r2SCAN+rVV10 predicts that B2 TbZn(110) on cubic K2PtCl6(110) (remark: this method failed a lab check: work of separation) has a work of separation of 2.09 J/m².

r2SCAN+rVV10 with HSE06 band edges gives the tetragonal TeO2(100)/tetragonal Zr3GeO8(001) interface a valence offset (film less substrate) of 1.72 eV and a conduction offset (film less substrate) of 0.130 eV.

r2SCAN+rVV10 gives P63/mmc La(0001) on P63/mmc Er(0001) a work of separation of 1.99 J/m², a shortest distance across of 3.22 Å and a contact potential of -0.0249 eV.

r2SCAN+rVV10 with HSE06 band edges predicts that F-43m TiCoSb(100) on I4mm Pb2ZrTiO6(110) [perovskite (100)] has a valence offset (film less substrate) of 2.18 eV.

r2SCAN+rVV10 predicts that cubic CoCr2O4(100) on cubic Si(100) has a work of separation of 2.72 J/m², a shortest distance across of 1.65 Å and an interface dipole of 0.318 eV.

r2SCAN+rVV10 predicts that hexagonal BaAgP(0001) on α-Li2O(111) has a work of separation of 0.760 J/m², a shortest distance across of 2.52 Å and an interface dipole of 0.900 eV.

r2SCAN+rVV10 gives B2 PrHg(100) on tetragonal NaMgAs(001) (remark: this method failed a lab check: work of separation) a work of separation of 0.746 J/m².

r2SCAN predicts that the Mg3Se2S(100) surface in Cmc2_1 has a surface energy of 0.53 J/m².

r2SCAN+rVV10 with HSE06 band edges predicts that a hexagonal ScTe(10-10) contact on rhombohedral Bi2Se3(0001) (remark: this method failed a lab check: a barrier's change between two metals on one substrate) has a hole barrier of 1.24 eV.

r2SCAN+rVV10 gives hexagonal Hf(0001) on rhombohedral Ga2O3(0001) (remark: this method failed a lab check: work of separation) a work of separation of 3.20 J/m².

r2SCAN+rVV10 gives monoclinic MoTe2(001) on hexagonal Cr2AlC(0001) a work of separation of 2.00 J/m², a shortest distance across of 2.45 Å and a contact potential of 0.113 eV.

r2SCAN+rVV10 gives orthorhombic BiInO3(110) on orthorhombic Ba2In2O5(100) a work of separation of 2.43 J/m², a shortest distance across of 2.09 Å and an interface dipole of 0.290 eV.

r2SCAN+rVV10 predicts that tetragonal BaMoO4(001) on tetragonal AlInP2(100) [zincblende (110)], fit 2 has a work of separation of 0.901 J/m², a shortest distance across of 1.84 Å and an interface dipole of -1.81 eV.

r2SCAN+rVV10 gives hexagonal Zr5Al3C(10-10) on cubic GaAs(110) (remark: this method failed a lab check: work of separation) a work of separation of 2.05 J/m².

r2SCAN+rVV10 with HSE06 band edges gives a hexagonal C(0001) contact on tetragonal AgAuF4(101) (remark: this method failed a lab check: a barrier's change between two metals on one substrate) an electron barrier of 0.443 eV and a hole barrier of 1.86 eV.

r2SCAN+rVV10 predicts that cubic InSb(110) on orthorhombic SrCO3(001) has a work of separation of 0.202 J/m², a shortest distance across of 3.12 Å and an interface dipole of 0.471 eV.

r2SCAN gives Sc5Zr3N8 in R-3m a shear modulus of 173 GPa and a Young's modulus of 416 GPa.

r2SCAN+rVV10 gives Fm-3m TbAs(100) on P6/mmm TaB2(10-11) a work of separation of 1.41 J/m², a shortest distance across of 2.19 Å and a contact potential of -0.519 eV.

r2SCAN+rVV10 predicts that bilayer Ca2CuO2Br2 (remark: this method failed a lab check: normal stiffness) has a normal stiffness of 36.8 GPa/nm.

r2SCAN+rVV10 gives cubic SrTe(100) on kesterite-type Cu2ZnSnS4(100) a work of separation of 0.474 J/m², a shortest distance across of 2.53 Å and an interface dipole of -1.44 eV.

r2SCAN+rVV10 gives γ-Sr2GeSe4(010) on cuprite Cu2O(110) a work of separation of 1.13 J/m², a shortest distance across of 2.25 Å and an interface dipole of -1.38 eV.

HSE06 with spin-orbit coupling where it matters, averaged at 300 K, over all directions predicts that chalcopyrite GaAlAs2 has a mean hole mass in HSE06 of 0.46 mₑ.

r2SCAN+rVV10 predicts that P42/mnm MoO2(100) on Pn-3m SiC2N4(111) has a shortest distance across of 1.65 Å and an interface dipole of 0.822 eV.

r2SCAN+rVV10 with HSE06 band edges gives Pa-3 PdAs2(110) on Cmcm KCuO2(110) (remark: this method failed a lab check: a barrier's change between two metals on one substrate) an electron barrier of 0.525 eV and a hole barrier of 2.42 eV.